LDA predicts that RhSnPb [Cmce, orthorhombic] (1 + 1 superlattice) has a density of states within about 0.4 eV of the Fermi level of 0.472 states/eV per atom.